Task: estimate the HSE result for K3F2Br (Immm).
Answer: average volume per atom 26 Å3/atom

Task: estimate the SevenNet-0 (machine-learned potential) result for Nb<sub>2</sub>VN<sub>3</sub> (Amm2).
Answer: formation enthalpy -0.9 eV atom⁻¹

Q: What does TPSSh give for KSc2FeO6 (R-3) (on the lattice of KLa2FeO6)?
A: The theoretical band gap E<sub>g</sub> is 1.3 eV.

Q: What does EAM (force field) give for MoAl<sub>5</sub> (Amm2)?
A: The B<sub>0</sub> is 77 GPa.